DFT results

[evGW@r²SCAN] La3Ag3Sb4 (space group I-43d): calculated smallest valence-to-conduction band gap at the same k-point = 1.014 eV
[DD-RSH-CAM] SnLi8GeO8 (space group Amm2): calculated smallest valence-to-conduction band gap at the same k-point = 7.227 eV
[GW (G₀W₀@HSE06)] C3H5AuClN (space group P21/m): calculated smallest valence-to-conduction band gap at the same k-point = 6.236 eV
[QSGW] KMg4PAs2 (space group P4/mmm), at 2 GPa: calculated smallest valence-to-conduction band gap at the same k-point = 2.017 eV
[HSE06+D3] CdSn3O4 (space group I4mm), at 4 GPa: calculated smallest valence-to-conduction band gap at the same k-point = 1.643 eV
[DFT-PBEsol] Na2ScInCl6 (space group R3), +2.25% uniaxial strain along [1-100], other dimensions held: calculated smallest valence-to-conduction band gap at the same k-point = 2.631 eV
[LAK] Ti4SrBa5O14 (space group Amm2): calculated smallest valence-to-conduction band gap at the same k-point = 2.450 eV
[TPSS] Ge3SnHf2O9 (space group P4/mmm), at 1.5 GPa: calculated smallest valence-to-conduction band gap at the same k-point = 1.825 eV
[DFT (LDA)] HfCa2S4 (space group Pbam): calculated smallest valence-to-conduction band gap at the same k-point = 1.210 eV
[DFT-PBEsol] Au2TlKI4 (space group I222): calculated smallest valence-to-conduction band gap at the same k-point = 2.406 eV
[HSEsol] PtNiNa4Se4 (space group Cm): calculated smallest valence-to-conduction band gap at the same k-point = 2.283 eV
[DFT-PBEsol] wurtz-kesterite ZnCu2SiS4, -4.5% biaxial strain in the (001) plane: calculated smallest valence-to-conduction band gap at the same k-point = 1.519 eV; vs experiment: unstrained ZnCu2SiS4 (wurtz-stannite, Pmn21): smallest direct gap = 3.32 eV (300 K)
[HSE06+D3(BJ)] AsSe (space group P21/c), -2% uniaxial strain along [010]: calculated smallest valence-to-conduction band gap at the same k-point = 2.110 eV
[rSCAN] Al2Ca2Te5 (space group P-3m1): calculated smallest valence-to-conduction band gap at the same k-point = 0.771 eV
[evGW@r²SCAN] HgAuCsSe2 (space group Cmme): calculated smallest valence-to-conduction band gap at the same k-point = 2.909 eV
[vdW-DF] Ca5B3O9F (space group Cm), +6.75% shear strain between [100] and [010]: calculated smallest valence-to-conduction band gap at the same k-point = 4.648 eV